MnP-type PtGe (space group Pnma), +3% biaxial strain in the (001) plane
functional: PET-OMat-S (machine-learned potential)
E_strained − E_unstrained: 17.02 meV/atom
mean in-plane stress (negative in compression): 5.046 GPa